crystal & space group & system & functional & ionization potential [eV] \\
\hline
GeSi$_{2}$N$_{4}$ & P2$_{1}$/m, No. 11 & (010) face, 5.9-Å-thick slab & PBEsol+D3 & 6.11 \\